First-principles data

Crystal & Space group & Method & Volume [Å³/atom] \\
\hline
Sr2ZnO2(SeO4) & P21/c & r2SCAN & 15.3 \\
AlMgN3Sr2 & P41 & r2SCAN & 14.9 \\
AsFeO6Y & Pna21 & r2SCAN+U+rVV10 & 10.6 \\
IrSbSc & F-43m & r2SCAN & 20.9 \\
KTmAgO2 & Pc & r2SCAN & 16.0 \\
O7Pd2Y2 & Fd-3m & r2SCAN & 11.9 \\
CdMoTe2 & R-3m & r2SCAN+rVV10 & 25.6 \\
BaPtTe3Zn & Pmn21 & r2SCAN & 30.5 \\
VH & I-4m2 & r2SCAN & 8.2 \\
FeN4Sr3Y & P21/m & r2SCAN & 18.1 \\
Ca2RuSbO7 & Imma & HSE06 & 12.3 \\
LaCr3 & I4/mmm & r2SCAN & 20.6 \\